DFT results

crystal & system & theory & remark & distance from the La atom to its nearest neighbour, S (charge +2) [Å] & displacement of the La atom from the lattice site (charge +2) [Å] & distance from the La atom to its nearest neighbour, S (charge 0) [Å] & displacement of the La atom from the lattice site (charge 0) [Å] & distance from the La atom to its nearest neighbour, S (charge -2) [Å] & displacement of the La atom from the lattice site (charge -2) [Å] \\
\hline
stibnite antimony sulfide & La_Sb, 4c Wyckoff site, 6 S neighbors, mean distance 2.84 Å & HSE06 & this charge state isn't settled & 2.85 & 0.75 & 2.88 & 0.53 & 2.87 & 0.58 \\